DFT results

## BaSrMgBi2 in Cmc21, #36, valence-band holes
r²SCAN+SOC results
remark: The undoped crystal's own electrons and holes change the coefficient by 10 μV/K or more up to 10¹⁹ per cm³ at 600 K and up to 10¹⁹ at 900 K, and the second set's often at heavier doping and lower temperature too. Those values, of which some even have their sign reversed, hang on the gap, and on giving electrons and holes the same relaxation time. r2SCAN usually makes a gap too narrow. HSE06 gives these bands a gap of 0.32 eV
Seebeck coefficient at 600 K (doping 1e+18 per cm³): 121 μV/K
Seebeck coefficient at 600 K (doping 1e+19 per cm³): 250 μV/K
Seebeck coefficient at 600 K (doping 1e+20 per cm³): 124 μV/K

## LuAsSe in Pnma, #62, valence-band holes
r²SCAN+SOC results
remark: The undoped crystal's own electrons and holes change the coefficient by 10 μV/K or more up to 10¹⁹ per cm³ at 300 K, up to 10²⁰ at 600 K and up to 10²⁰ at 900 K, and the second set's often at heavier doping and lower temperature too. Those values, of which some even have their sign reversed, hang on the gap, and on giving electrons and holes the same relaxation time. r2SCAN usually makes a gap too narrow
Seebeck coefficient at 600 K (doping 1e+18 per cm³): -76 μV/K
Seebeck coefficient at 600 K (doping 1e+19 per cm³): -46 μV/K
Seebeck coefficient at 600 K (doping 1e+20 per cm³): 98 μV/K
Seebeck coefficient at 600 K (doping 1e+21 per cm³): 83 μV/K

## BaTaF7 in P21/m, holes
HSE06+SOC results
remark: The holes are so heavy that they may hop rather than move in bands, which the calculation assumes
Seebeck coefficient at 600 K (doping 1e+18 per cm³): 848 μV/K
Seebeck coefficient at 600 K (doping 1e+19 per cm³): 649 μV/K
Seebeck coefficient at 600 K (doping 1e+20 per cm³): 451 μV/K
Seebeck coefficient at 600 K (doping 1e+21 per cm³): 254 μV/K

## Pt5AlP in P4/mmm, #123, valence-band holes
HSE06+SOC results
Seebeck coefficient at 600 K (doping 1e+18 per cm³): 1 μV/K
Seebeck coefficient at 600 K (doping 1e+19 per cm³): 1 μV/K
Seebeck coefficient at 600 K (doping 1e+20 per cm³): 2 μV/K
Seebeck coefficient at 600 K (doping 1e+21 per cm³): 10 μV/K

## α-beryllium dihydride, conduction electrons
r²SCAN+SOC results
Seebeck coefficient at 600 K (doping 1e+18 per cm³): -557 μV/K
Seebeck coefficient at 600 K (doping 1e+19 per cm³): -360 μV/K
Seebeck coefficient at 600 K (doping 1e+20 per cm³): -177 μV/K
Seebeck coefficient at 600 K (doping 1e+21 per cm³): -83 μV/K

## Mg2TeSe in I-42d, #122, conduction electrons
r²SCAN+SOC results
Seebeck coefficient at 600 K (doping 1e+18 per cm³): -396 μV/K
Seebeck coefficient at 600 K (doping 1e+19 per cm³): -214 μV/K
Seebeck coefficient at 600 K (doping 1e+20 per cm³): -122 μV/K

## CdC5ONH5Cl2 in C2/c, #15, valence-band holes
r²SCAN+SOC results
Seebeck coefficient at 600 K (doping 1e+18 per cm³): 743 μV/K
Seebeck coefficient at 600 K (doping 1e+19 per cm³): 545 μV/K
Seebeck coefficient at 600 K (doping 1e+20 per cm³): 346 μV/K
Seebeck coefficient at 600 K (doping 1e+21 per cm³): 140 μV/K

## Tl2P2S6 in Immm, #71, valence-band holes
r²SCAN+SOC results
Seebeck coefficient at 600 K (doping 1e+18 per cm³): 736 μV/K
Seebeck coefficient at 600 K (doping 1e+19 per cm³): 538 μV/K
Seebeck coefficient at 600 K (doping 1e+20 per cm³): 340 μV/K
Seebeck coefficient at 600 K (doping 1e+21 per cm³): 147 μV/K

## SnSbBS4 in P21, #4, conduction electrons
HSE06+SOC results
Seebeck coefficient at 600 K (doping 1e+18 per cm³): -612 μV/K
Seebeck coefficient at 600 K (doping 1e+19 per cm³): -416 μV/K
Seebeck coefficient at 600 K (doping 1e+20 per cm³): -233 μV/K
Seebeck coefficient at 600 K (doping 1e+21 per cm³): -101 μV/K

## CsAgCl3 in I4/mmm, holes
r²SCAN+SOC results
remark: The undoped crystal's own electrons and holes change the coefficient by 10 μV/K or more up to 10²¹ per cm³ at 300 K, up to 10²¹ at 600 K and up to 10²¹ at 900 K, and the second set's often at heavier doping and lower temperature too. Those values, of which some even have their sign reversed, hang on the overlap, and on giving electrons and holes the same relaxation time. r2SCAN can close a real gap. HSE06 gives these bands no gap
Seebeck coefficient at 600 K (doping 1e+18 per cm³): -15 μV/K
Seebeck coefficient at 600 K (doping 1e+19 per cm³): -15 μV/K
Seebeck coefficient at 600 K (doping 1e+20 per cm³): -15 μV/K
Seebeck coefficient at 600 K (doping 1e+21 per cm³): 9 μV/K

## MgZr(SO4)3 in R3c, #161, valence-band holes
HSE06+SOC results
remark: The holes are so heavy that they may hop rather than move in bands, which the calculation assumes
Seebeck coefficient at 600 K (doping 1e+18 per cm³): 790 μV/K
Seebeck coefficient at 600 K (doping 1e+19 per cm³): 592 μV/K
Seebeck coefficient at 600 K (doping 1e+20 per cm³): 394 μV/K
Seebeck coefficient at 600 K (doping 1e+21 per cm³): 204 μV/K

## LaBiO3 in Pnma, holes
HSE06+SOC results
Seebeck coefficient at 600 K (doping 1e+18 per cm³): 614 μV/K
Seebeck coefficient at 600 K (doping 1e+19 per cm³): 417 μV/K
Seebeck coefficient at 600 K (doping 1e+20 per cm³): 225 μV/K
Seebeck coefficient at 600 K (doping 1e+21 per cm³): 77 μV/K

## Ag2GaAlO4 in I-4, #82, conduction electrons
r²SCAN+SOC results
remark: The undoped crystal's own electrons and holes change the coefficient by 10 μV/K or more up to 10¹⁸ per cm³ at 900 K, and the second set's often at heavier doping and lower temperature too. Those values hang on the gap, and on giving electrons and holes the same relaxation time. r2SCAN usually makes a gap too narrow. HSE06 gives these bands a gap of 1.95 eV
Seebeck coefficient at 600 K (doping 1e+18 per cm³): -431 μV/K
Seebeck coefficient at 600 K (doping 1e+19 per cm³): -240 μV/K
Seebeck coefficient at 600 K (doping 1e+20 per cm³): -86 μV/K

## strontium zincate in P3121, #152, valence-band holes
r²SCAN+SOC results
Seebeck coefficient at 600 K (doping 1e+18 per cm³): 823 μV/K
Seebeck coefficient at 600 K (doping 1e+19 per cm³): 625 μV/K
Seebeck coefficient at 600 K (doping 1e+20 per cm³): 427 μV/K
Seebeck coefficient at 600 K (doping 1e+21 per cm³): 234 μV/K

## Tm2NiAs2 in P63/mmc, #194, conduction electrons
HSE06 results
Seebeck coefficient at 600 K (doping 1e+18 per cm³): -22 μV/K
Seebeck coefficient at 600 K (doping 1e+19 per cm³): -22 μV/K
Seebeck coefficient at 600 K (doping 1e+20 per cm³): -24 μV/K
Seebeck coefficient at 600 K (doping 1e+21 per cm³): -33 μV/K

## GaAl2N3 in Cm, #8, conduction electrons
r²SCAN+SOC results
Seebeck coefficient at 600 K (doping 1e+18 per cm³): -418 μV/K
Seebeck coefficient at 600 K (doping 1e+19 per cm³): -227 μV/K
Seebeck coefficient at 600 K (doping 1e+20 per cm³): -78 μV/K

## HgCdTe2 in R3m, holes
r²SCAN+SOC results
remark: The undoped crystal's own electrons and holes change the coefficient by 10 μV/K or more up to 10¹⁹ per cm³ at 300 K, up to 10¹⁹ at 600 K and up to 10²⁰ at 900 K, and the second set's often at heavier doping and lower temperature too. Those values, of which some even have their sign reversed, hang on the gap, and on giving electrons and holes the same relaxation time. r2SCAN can close a real gap. HSE06 gives these bands a gap of 0.32 eV
Seebeck coefficient at 600 K (doping 1e+18 per cm³): -50 μV/K
Seebeck coefficient at 600 K (doping 1e+19 per cm³): 122 μV/K
Seebeck coefficient at 600 K (doping 1e+20 per cm³): 162 μV/K
Seebeck coefficient at 600 K (doping 1e+21 per cm³): 54 μV/K

## olivine-type CaYGaO4 in Pnma, electrons
r²SCAN+SOC results
Seebeck coefficient at 600 K (doping 1e+18 per cm³): -483 μV/K
Seebeck coefficient at 600 K (doping 1e+19 per cm³): -288 μV/K
Seebeck coefficient at 600 K (doping 1e+20 per cm³): -118 μV/K

## β-lithium metagallate, conduction electrons
r²SCAN+SOC results
Seebeck coefficient at 600 K (doping 1e+18 per cm³): -471 μV/K
Seebeck coefficient at 600 K (doping 1e+19 per cm³): -276 μV/K
Seebeck coefficient at 600 K (doping 1e+20 per cm³): -109 μV/K

## SrZnSn in P63/mmc, electrons
r²SCAN+SOC results
remark: The undoped crystal's own electrons and holes change the coefficient by 10 μV/K or more up to 10²¹ per cm³ at 300 K, up to 10²¹ at 600 K and up to 10²¹ at 900 K, and the second set's often at heavier doping and lower temperature too. Those values hang on the overlap, and on giving electrons and holes the same relaxation time. r2SCAN can close a real gap. HSE06 gives these bands no gap
Seebeck coefficient at 600 K (doping 1e+18 per cm³): -22 μV/K
Seebeck coefficient at 600 K (doping 1e+19 per cm³): -23 μV/K
Seebeck coefficient at 600 K (doping 1e+20 per cm³): -37 μV/K
Seebeck coefficient at 600 K (doping 1e+21 per cm³): -85 μV/K

## Ag2CuTaTe4 in P-42m, #111, conduction electrons
r²SCAN+SOC results
remark: The undoped crystal's own electrons and holes change the coefficient by 10 μV/K or more up to 10¹⁸ per cm³ at 900 K, and the second set's often at heavier doping and lower temperature too. Those values hang on the gap, and on giving electrons and holes the same relaxation time. r2SCAN usually makes a gap too narrow. HSE06 gives these bands a gap of 1.63 eV
Seebeck coefficient at 600 K (doping 1e+18 per cm³): -683 μV/K
Seebeck coefficient at 600 K (doping 1e+19 per cm³): -485 μV/K
Seebeck coefficient at 600 K (doping 1e+20 per cm³): -290 μV/K
Seebeck coefficient at 600 K (doping 1e+21 per cm³): -113 μV/K

## ScNbNi2Sn2 in R3m, #160, valence-band holes
HSE06+SOC results
Seebeck coefficient at 600 K (doping 1e+18 per cm³): 158 μV/K
Seebeck coefficient at 600 K (doping 1e+19 per cm³): 480 μV/K
Seebeck coefficient at 600 K (doping 1e+20 per cm³): 300 μV/K
Seebeck coefficient at 600 K (doping 1e+21 per cm³): 125 μV/K

## LaAs2P in Pm, #6, conduction electrons
HSE06+SOC results
Seebeck coefficient at 600 K (doping 1e+18 per cm³): -1 μV/K
Seebeck coefficient at 600 K (doping 1e+19 per cm³): -51 μV/K
Seebeck coefficient at 600 K (doping 1e+20 per cm³): -80 μV/K

## bismuth indate in Pna21, #33, conduction electrons
HSE06+SOC results
Seebeck coefficient at 600 K (doping 1e+18 per cm³): -735 μV/K
Seebeck coefficient at 600 K (doping 1e+19 per cm³): -537 μV/K
Seebeck coefficient at 600 K (doping 1e+20 per cm³): -340 μV/K
Seebeck coefficient at 600 K (doping 1e+21 per cm³): -151 μV/K